At the DFT-r2SCAN level, O interstitial at the 30° Shockley partial dislocation in cubic Ge (Fd-3m) (Burgers vector 1/6⟨112⟩, line along ⟨110⟩, glide plane (111), core structure: glide set, with its core atoms paired along the line, one defect per 16.1 Å of line) shows a distance from O to its nearest atom (at the core, charge 0) of 1.79 Å, a Löwdin charge of O (at the core, charge 0) of -0.73 e, a distance of its best site from the core's centre (charge 0) of 2.4 Å and an excess Voronoi volume of its best site in the clean core (charge 0) of 5.2 %.

According to r2SCAN ΔSCF on r2SCAN+rVV10 geometries, a C atom (bonded to 3 H and O; one of 4 alike) of intact adsorbed Hf(OMe)4 on amorphous Al2O3 with 7.2 OH groups/nm² (at a coverage of 0.90/nm²) (remark: its lab check passed, but had no case like this; one small patch, and a learned potential made the glass; the surface is metastable, as it has a lower form; partly dissociated, with a bond stretched by over 18%; a bond of the surface opens) has a core-level C 1s binding energy (from the vacuum level of the adsorbate-free surface, calibrated to one measured line) of 291.34 eV.

At the r2SCAN molecular dynamics level, one impact of a neutral 15 eV He atom on bare W(100) (incident along the normal, on a line that passes 0.77 Å from W at the top and 1.23 Å from W 1.5 Å below the top, slab at 0 K) (remark: not checked against measurements; one trajectory, not a mean) shows a number of the slab's bonds left broken of 0.00.

According to optB88-vdW//rev-vdW-DF2, the elementary step C2H5* + * → CH3CH* + H* on Cu(111) (remark: not checked against measurements) has a reaction energy (each species adsorbed separately) of 0.72 eV.

According to RPBE-D3//r2SCAN+rVV10, atomic Cl adsorbed on chlorinated monoclinic HfO2(-111), with 2.3 terminal Cl and 6.9 bridging Cl per nm² (surface coverage 0.76 /nm²) (remark: not checked against measurements) has an adsorption energy (negative if bound) of -0.50 eV and an adsorption energy (against half a free Cl2 molecule) of 0.79 eV.

According to DFT-PBEsol, aluminum and tantalum co-doped tetragonal-phase ZrO2 (P42/nmc), at 6.25% and 6.25% of cation sites, respectively (film constrained in plane to the (001) net of the polar phase, biaxially strained by -2%, own lowest-energy orientation, alloy modeled by one Zr28Al2Ta2O64 SQS) (remark: not checked against measurements; the tetragonal cell is distorted, and is tetragonal only on average) has a shortest edge of the pseudocubic cell of 4.912 Å, a middle edge of the pseudocubic cell of 5.107 Å and a longest edge of the pseudocubic cell of 5.152 Å.

At the optB88-vdW//rev-vdW-DF2 level, the reaction SiCl2I(a) → SiClI(a) + Cl(a) on IrSi(011), Si termination, b < a < c axis convention (remark: not checked against measurements) shows a reaction energy (each species adsorbed separately) of -0.67 eV.

At the RPBE//rev-vdW-DF2 level, the reaction Al(C2H5)(acac)* → Al(acac)* + C2H5* on Al/Ir-terminated IrAl(110) (acac: acetylacetonate) (remark: this method puts whole depositions too far uphill) shows a reaction energy (each species adsorbed separately) of -0.79 eV.

According to DFT-r2SCAN, a Zn atom (neighbours O at 1.91, 1.94, 2.01 and 2.06 Å; nearest metal Zn at 2.66 Å) in indium zinc oxide (amorphous, 1 In per 3 Zn) (defect-free quenched configuration #3) (remark: not checked against measurements; a learned potential made the glass) has an initial-state Zn 1s binding-energy shift (relative to its element's mean in the defect-free film) of -0.39 eV.

At the r2SCAN+rVV10 level, the Mo monomer on Ru(0001) with a quarter of the first-layer atoms replaced by Pt (remark: this method missed its lab check on metal adatoms; the added element's arrangement is assumed) shows an adsorption energy from the free atom (negative if bound) of -4.927 eV.

According to r2SCAN-D4//ωB97X-D3(BJ), the gas-phase protolysis MoO2I2 + HCl → MoO2ClI + HI (remark: the same calculation in ωB97M-V missed its lab check on activation energies) has an activation enthalpy at 298 K (from separated reactants, singlet path) of 45.4 kJ/mol.

At the optB88-vdW//rev-vdW-DF2 level, CH2N* dissociation into CH2* and N* on the N/Ti-terminated TiN(100) surface (remark: not checked against measurements) shows a reaction energy (each species adsorbed separately) of 2.06 eV.

According to HSE06-D3(BJ)//r2SCAN+rVV10, the reaction GaCl3* → Ga vacancy + GaCl3(g) at a top Ga atom (originally bonded to 3 F and 2 O) on fluorinated β-phase Ga2O3(010) with 11.6 F per square nanometre (1.37 nm² surface cell) (remark: not checked against measurements; a state may be metastable; the surface is metastable, as it has a lower form) has a desorption energy of the etch product of 3.44 eV.

According to r2SCAN-D4//PBE0-D3(BJ), the gas-phase reaction RuCl4 → RuCl3 + Cl (remark: not checked against measurements; a ground state's spin is unsure) has a bond dissociation enthalpy at 298 K of 254.3 kJ/mol.

According to r2SCAN+rVV10 on rescaled PBEsol geometries, the (2 1 -3) face of MoSi2 (C11b structure, unreconstructed, vicinal to (110)) (remark: not checked against measurements) has a work function of 4.2 eV.

At the r2SCAN+rVV10 level, HF adsorbed on Si0.5Ge0.5(100), with OH on each dimer's Si and H on its Ge, on alternate sides of the row (coverage 0.82 per nm², intact) (remark: one random arrangement of the alloy) shows a shortest hydrogen bond (F-H···O, from the adsorbate's H to the acceptor) of 1.56 Å and a largest change in F-H bond length on adsorption of 0.044 Å.

At the DFT-r2SCAN level, a Zn atom (bonded to 5 O; to 4 O without the defect; 3.02 Å from the defect) at an O vacancy (charge +2; the missing O was bonded to 1 Ga and 2 Zn; nearest metals Ga at 2.0 Å, Ga at 3.0 Å, Zn at 3.0 Å, Zn at 3.0 Å and Ga at 3.1 Å) in amorphous InGaZnO4 (cooled at 270 K/ps) (remark: not checked against measurements; a learned potential made the glass; includes a lasting rearrangement of the glass; without the cell's charged background, about 0.2 eV higher per unit of positive charge; with the core hole its sign may differ) shows an initial-state Zn 1s binding-energy shift (relative to its element's mean in the defect-free film) of -0.24 eV and an initial-state Zn 1s binding-energy shift (relative to the same atom without the defect) of -0.04 eV.

At the transition-state theory on r2SCAN+rVV10 level, the reaction PH3(g) → PH2* + H* (dissociative adsorption) at the two atoms of one dimer (bare Ge and bare Ge) on clean (2×1)-reconstructed Si0.75Ge0.25(001) under −1.0% epitaxial strain, matched to Si (2.36 nm² surface cell) (remark: this method missed its lab check on barriers; one random arrangement of the alloy; the adsorbed state is at another site) shows a log10 of the rate constant of crossing the barrier in s⁻¹ (from the adsorbed state, 400 °C) of 4.8, a log10 of the rate constant of crossing the barrier in s⁻¹ (from the adsorbed state, 600 °C) of 6.6, a log10 of the rate constant of crossing the barrier in s⁻¹ (from the adsorbed state, 800 °C) of 7.7 and a log10 of the rate constant of crossing the barrier in s⁻¹ (from the adsorbed state, 1000 °C) of 8.5.

According to HSE06 on r2SCAN geometries, an O atom (bonded to 4 In; 3.01 Å from the defect) at interstitial H (charge -1; as H on metal; nearest metals In at 1.9 Å, In at 2.2 Å, In at 2.6 Å, In at 3.2 Å and In at 3.3 Å) in amorphous In-Ga-Zn-O (In:Ga:Zn = 10:1:1) (remark: such values missed their lab check; a learned potential made the glass; usually not the lowest form at this charge; the sign means little, as η is near 1) has a quadrupole coupling C_Q of ¹⁷O of 2.44 MHz.

At the DFT-r2SCAN level, interstitial Cu at the Σ5 (310)[001] symmetric tilt grain boundary in diamond-cubic Si (most stable site, charge 0, one solute atom per 0.94 nm²) shows a shortest Cu-Si distance from the solute of 2.48 Å, a Bader charge of the Cu solute of 0.08 e and a Voronoi volume of the Cu solute of 16.9 Å³.

At the a mean-field microkinetic model on optB88-vdW//rev-vdW-DF2 (worse than guessing on published processes) level, Mo deposition on the (110) face of Mo via thermal ALD half-cycles of Mo(acac)3 and SiH4 (doses: 10 Pa for 2 s then 100 Pa for 10 s, with 5 s purges, acac: acetylacetonate) (remark: this model missed its lab check; the precursor already loosens a ligand as it lands; the model has no sink for the precursor's carbon, so any that stays limits growth; no growth of Mo, with solid Si favoured; that may be false, as this functional puts deposition too far uphill) shows a net Mo growth per cycle (100 °C) of 0.00 atoms/nm², a net Mo growth per cycle (200 °C) of 0.00 atoms/nm², a net Mo growth per cycle (300 °C) of 0.00 atoms/nm² and a net Mo growth per cycle (400 °C) of 0.00 atoms/nm².

At the DFT-r2SCAN level, N on O's site in amorphous In-Ga-Zn oxide (In:Ga:Zn = 4:1:1) (at an O site originally bonded to In at 2.12 Å, In at 2.15 Å, In at 2.17 Å, In at 2.20 Å) (remark: a learned potential made the glass; not checked against measurements, and a related check on crystals missed; one site in one model) shows a reaction energy of filling the O vacancy (negative if favourable) (from ½N2, charge 0 when empty and -1 when filled, Fermi level at the conduction band minimum) of 0.84 eV and a reaction energy of filling the O vacancy (negative if favourable) (from ½N2, charge +2 when empty and -1 when filled, Fermi level at the conduction band minimum) of 2.33 eV.

At the one-shot HSE06 on r2SCAN+rVV10 orbitals and geometries level, an unsupported AlN(100) film (NaCl structure, Fm-3m, 6 cation layers) (without adsorbed species) (remark: not checked against measurements; the k-mesh can miss a band edge) shows an electron affinity (from the bulk band edge, mean of both faces) of -0.59 eV.

At the transition-state theory on optB88-vdW//r2SCAN+rVV10 level, bis(cyclopentadienyl)dimethylhafnium adsorbed on a full inhibitor layer of acetylacetone (enol) (bound by Hacac + NH2* → C5H7O2* + NH3; 3.4 per nm²) on amorphous Si3N4 with 4.3 NH2 and 4.3 NH per nm² (1.16 nm² cell) (remark: not checked against measurements; one patch of a glass that a learned potential made; the slab has a lower form; with estimated vibrations) shows a Arrhenius activation energy of molecular desorption (250 °C) of 0.81 eV, a log10 of the rate constant of molecular desorption in s⁻¹ (150 °C) of 8.1, a log10 of the rate constant of molecular desorption in s⁻¹ (250 °C) of 10.0 and a log10 of the rate constant of molecular desorption in s⁻¹ (350 °C) of 11.2.

According to scalar-relativistic ωB97M-V, an isolated neutral Mg–Zr atom pair (head-on approach along the lowest potential curve found, at the stated c.m. energy) (remark: not checked against measurements) has a distance of closest approach (at 1 eV) of 2.324 Å, a distance of closest approach (at 3 eV) of 2.019 Å, a distance of closest approach (at 10 eV) of 1.623 Å, a distance of closest approach (at 30 eV) of 1.315 Å, a distance of closest approach (at 100 eV) of 0.995 Å and a distance of closest approach (at 300 eV) of 0.718 Å.

At the PBEsol + dilute-defect thermodynamics level, Si vacancy in Ta2Si (I4/mcm) (remark: the same calculation in r2SCAN missed its lab check on diffusion in compounds) shows an effective (Arrhenius) formation energy at 300 °C (stoichiometric crystal) of 2.51 eV, an effective (Arrhenius) formation energy at 300 °C (0.2 at.% excess Si) of 4.18 eV and an effective (Arrhenius) formation energy at 300 °C (0.2 at.% excess Ta) of 0.31 eV.

According to HSE06 (relaxed in HSE06), oxygen interstitial (O_i) in a-In-Ga-Zn-O with In:Ga:Zn = 1:4:1 (at a site where it rests at charge 0 as a peroxide ion, with O bonded to Ga at 2.06 Å, In at 2.26 Å, Zn at 2.29 Å, and O bonded to Ga at 1.97 Å, In at 2.17 Å) (remark: a learned potential made the glass; not checked against measurements, and a related check on crystals missed; one site in one model) has a transition level below conduction band (0/-1) of 0.51 eV, a transition level below conduction band (-1/-2) of 1.81 eV, a transition level above valence band (0/-2) of 2.09 eV, a transition level above valence band (0/-1) of 2.74 eV and a transition level above valence band (-1/-2) of 1.44 eV.

At the r2SCAN ΔSCF level, S_O–Zn_i in ZnO (charge +2, atom: O with 5 Zn at 2.01 to 2.13 Å, 2.0 Å from the defect) (remark: such values missed their lab check) shows a core-level O 1s binding-energy shift (relative to the perfect crystal) of 1.18 eV, an initial-state part of the O 1s shift (relative to the perfect crystal) of 1.40 eV and a final-state (screening) part of the O 1s shift (relative to the perfect crystal) of -0.22 eV.

At the ωB97M-V//ωB97X-D3(BJ) level, gaseous IrI(CO)⁺ (cation of: carbonyliodoiridium) shows a ground-state spin multiplicity of 2.

At the DFT-HSE06 level, Sn on Sr's site in cubic SrTiO3 (Pm-3m) (remark: the host's gap is unsure) shows a transition level above valence band (+2/0) of 2.03 eV and a transition level below conduction band (+2/0) of 1.30 eV.

At the r2SCAN with HSE06 band edges level, Zn on Cu's site in Cu2O (Pn-3m) (remark: spin-orbit coupling matters here, and is left out; this method missed its lab check) shows a transition level above valence band (+1/0) of 1.30 eV and a transition level below conduction band (+1/0) of 0.73 eV.

According to ωB97M-V//ωB97X-D3(BJ), dissociative electron attachment to gas-phase WHF4 yielding F⁻ and WHF3 (remark: not checked against measurements) has a thermochemical threshold energy at 0 K of 1.55 eV.